Simulation summary

Formula; Symmetry; Theory; Wulff-averaged surface energy from slabs optimized solely with a machine-learned force field [J m-2]; Fraction of the equilibrium crystal shape covered by its dominant {hkl} family, from slabs relaxed only with a machine-learning potential [%]; Flatness of the Wulff construction from ML-relaxed slabs without DFT relaxation; Wulff shape elongation (slabs relaxed with an MLIP only); Sphericity of the equilibrium crystal shape (MLIP-only slab relaxation)
monoclinic aluminium niobate; -; PET-OMat, on slabs that it relaxed and DFT didn't; 0.75; 31; 1.13; 1; 0.87
CaBa2TeO6; Fm-3m; PET-OMat, on slabs that it relaxed and DFT didn't; 1.00; 34; 1; 1; 0.97
cubic BaZrO3; Pm-3m; PET-OMat, on slabs that it relaxed and DFT didn't; 1.06; 43; 1; 1; 0.96
ZnSrF4; Cmc21; PET-OMat, on slabs that it relaxed and DFT didn't; 0.44; 35; 1.18; 1.09; 0.91